## Ta at a Σ3(110) twist GB in bcc Mo, one impurity atom per 0.84 nm²
DFT-PBEsol results
remark: only its sign in r2SCAN was checked against measurements
effect of solute on work of separation, per solute atom, Rice-Wang (positive = cohesion-enhancing, negative = embrittling), ground-state solute site on either fracture surface: -0.08 eV